Computed values

* gallium zinc oxide (amorphous, 2 Ga per 1 Zn), O atom (bonded to 3 Zn; 3.44 Å from the defect) at interstitial H (charge -1; as a hydroxyl; nearest metals Ga at 2.3 Å, Zn at 2.5 Å, Ga at 2.7 Å, Zn at 2.8 Å and Ga at 2.9 Å): HSE06 on r²SCAN geometries (remark: such values missed their lab check; a learned potential made the glass; metals trap two of the electrons) ¹⁷O QCC (C_Q) 5.75 MHz
* the gas-phase dissociation MnCp(CO)2(PF3) → MnCp(CO)(PF3) + CO: PBE0-D3(BJ)//ωB97X-D3(BJ) (remark: not checked against measurements; the double hybrid and the other functionals disagree; a ground state's spin is unsure) D_0 2.15 eV